First-principles data

tetragonal (P42/nmc) ZrO2 with Gd on 12.5% of the cation sites and compensating vacancies on 3.12% of the O sites (stress-free, one quasi-random Zr28Gd4O62 cell) was studied in LDA (remark: not checked against measurements), where its short lattice constant of the pseudocubic cell equals 5.078 Å, its intermediate pseudocubic lattice parameter equals 5.082 Å and its long-axis lattice parameter of the pseudocubic cell equals 5.099 Å.

Within LDA, Al-doped antipolar orthorhombic Pbca ZrO2 with 6.25% Al on the cation sites and 1.56% charge-compensating O vacancies on the O sites (relaxed lattice parameters and positions (zero stress), one Zr30Al2O63 SQS, no configurational averaging) (remark: not checked against measurements) is found to have a short lattice constant of the pseudocubic cell of 4.973 Å, an intermediate pseudocubic lattice parameter of 5.024 Å and a long-axis lattice parameter of the pseudocubic cell of 5.180 Å.

vacancy-compensated Sm-doped HfO2 (monoclinic, P21/c) with 18.8% Sm on cation sites and 4.69% vacancies on O sites (relaxed lattice parameters and positions (zero stress), one Hf26Sm6O61 SQS, no configurational averaging) was studied in HSE06 (remark: not checked against measurements), where its short lattice constant of the pseudocubic cell equals 5.223 Å, its intermediate pseudocubic lattice parameter equals 5.226 Å and its long-axis lattice parameter of the pseudocubic cell equals 5.359 Å.

ZrO2 with the monoclinic P21/c structure and dual cation substitution by Y (6.25%) and Ta (6.25%) (in-plane lattice fixed to the polar phase's (001) plane at 0% biaxial strain, most stable orientation of this phase, one Zr28Y2Ta2O64 special quasirandom structure) was studied in r2SCAN (remark: not checked against measurements), where its short lattice constant of the pseudocubic cell equals 5.080 Å, its intermediate pseudocubic lattice parameter equals 5.290 Å and its long-axis lattice parameter of the pseudocubic cell equals 5.311 Å.

Within HSE06, Zr-substituted HfO2 (monoclinic, P21/c) with a Zr cation fraction of 50% (relaxed lattice parameters and positions (zero stress), one Hf16Zr16O64 SQS, no configurational averaging) is found to have a short lattice constant of the pseudocubic cell of 5.138 Å, an intermediate pseudocubic lattice parameter of 5.186 Å and a long-axis lattice parameter of the pseudocubic cell of 5.313 Å.

Within PBEsol, tetragonal (P42/nmc) Hf0.5Zr0.5O2:Sc with Sc at a cation-site fraction of 12.5% and compensating V_O at an O-site fraction of 3.12% (in-plane lattice fixed to the polar phase's (001) plane at 0% biaxial strain, most stable orientation of this phase, one Hf14Zr14Sc4O62 special quasirandom structure) (remark: not checked against measurements; the tetragonal cell is distorted, and is tetragonal only on average) is found to have a short lattice constant of the pseudocubic cell of 5.038 Å, an intermediate pseudocubic lattice parameter of 5.082 Å and a long-axis lattice parameter of the pseudocubic cell of 5.209 Å.

Within r2SCAN, Pbcn-phase Hf0.5Zr0.5O2 with Ce substituting 6.25% of the cations (in-plane lattice fixed to the polar phase's (001) plane at -2% biaxial strain, most stable orientation of this phase, one Hf15Zr15Ce2O64 special quasirandom structure) (remark: not checked against measurements) is found to have a short lattice constant of the pseudocubic cell of 4.977 Å, an intermediate pseudocubic lattice parameter of 5.180 Å and a long-axis lattice parameter of the pseudocubic cell of 5.753 Å.

Within LDA, vacancy-compensated Sc-doped HfO2 (monoclinic, P21/c) with 12.5% Sc on cation sites and 3.12% vacancies on O sites (relaxed lattice parameters and positions (zero stress), one Hf28Sc4O62 SQS, no configurational averaging) (remark: not checked against measurements) is found to have a short lattice constant of the pseudocubic cell of 5.068 Å, an intermediate pseudocubic lattice parameter of 5.119 Å and a long-axis lattice parameter of the pseudocubic cell of 5.217 Å.

polar o-HfO2 with 6.25% of the cations replaced by Ce (in-plane lattice fixed to the polar phase's (111) plane at +1% biaxial strain, most stable orientation of this phase, one Hf30Ce2O64 special quasirandom structure) was studied in r2SCAN+rVV10 (remark: not checked against measurements), where its short lattice constant of the pseudocubic cell equals 5.071 Å, its intermediate pseudocubic lattice parameter equals 5.092 Å and its long-axis lattice parameter of the pseudocubic cell equals 5.273 Å.

tetragonal (P42/nmc) ZrO2 with Si on 12.5% of the cation sites (stress-free, one quasi-random Zr28Si4O64 cell) was studied in PBEsol (remark: not checked against measurements; the tetragonal cell is distorted, and is tetragonal only on average), where its short lattice constant of the pseudocubic cell equals 5.030 Å, its intermediate pseudocubic lattice parameter equals 5.040 Å and its long-axis lattice parameter of the pseudocubic cell equals 5.228 Å.

vacancy-compensated Gd-doped HfO2 (monoclinic, P21/c) with 6.25% Gd on cation sites and 1.56% vacancies on O sites (in-plane lattice fixed to the polar phase's (001) plane at -2% biaxial strain, most stable orientation of this phase, one Hf30Gd2O63 special quasirandom structure) was studied in LDA (remark: not checked against measurements), where its short lattice constant of the pseudocubic cell equals 4.896 Å, its intermediate pseudocubic lattice parameter equals 5.095 Å and its long-axis lattice parameter of the pseudocubic cell equals 5.330 Å.

Within r2SCAN, Lu/Nb co-doped orthorhombic Pbcn Hf0.5Zr0.5O2 with 12.5% Lu and 12.5% Nb on the cation sites (relaxed lattice parameters and positions (zero stress), one Hf12Zr12Lu4Nb4O64 SQS, no configurational averaging) (remark: not checked against measurements) is found to have a short lattice constant of the pseudocubic cell of 4.947 Å, an intermediate pseudocubic lattice parameter of 5.232 Å and a long-axis lattice parameter of the pseudocubic cell of 5.747 Å.

Within LDA, (Gd, Sc)-codoped HfO2 in the antipolar Pbca structure (3.12% and 3.12% cation substitution, respectively, with compensating vacancies at 1.56% of O sites) (relaxed lattice parameters and positions (zero stress), one Hf30GdScO63 SQS, no configurational averaging) (remark: not checked against measurements) is found to have a short lattice constant of the pseudocubic cell of 4.968 Å, an intermediate pseudocubic lattice parameter of 5.014 Å and a long-axis lattice parameter of the pseudocubic cell of 5.184 Å.

Within r2SCAN, tetragonal P42/nmc HfO2 (epitaxially strained to the (011) plane of the polar phase at +3% biaxial strain, in its own lowest-energy orientation) (remark: not checked against measurements; the tetragonal cell is distorted, and is tetragonal only on average) is found to have a short lattice constant of the pseudocubic cell of 5.048 Å, an intermediate pseudocubic lattice parameter of 5.048 Å and a long-axis lattice parameter of the pseudocubic cell of 5.404 Å.

Within r2SCAN, the antipolar Pbca polymorph of Hf0.5Zr0.5O2 containing 6.25% gallium in its cation sublattice and 3.12% fluorine in its anion sublattice (relaxed lattice parameters and positions (zero stress), one Hf15Zr15Ga2O62F2 SQS, no configurational averaging) (remark: not checked against measurements) is found to have a short lattice constant of the pseudocubic cell of 5.012 Å, an intermediate pseudocubic lattice parameter of 5.078 Å and a long-axis lattice parameter of the pseudocubic cell of 5.237 Å.

Within HSE06, vacancy-compensated Er-doped HfO2 (monoclinic, P21/c) with 6.25% Er on cation sites and 1.56% vacancies on O sites (relaxed lattice parameters and positions (zero stress), one Hf30Er2O63 SQS, no configurational averaging) (remark: not checked against measurements) is found to have a short lattice constant of the pseudocubic cell of 5.159 Å, an intermediate pseudocubic lattice parameter of 5.184 Å and a long-axis lattice parameter of the pseudocubic cell of 5.322 Å.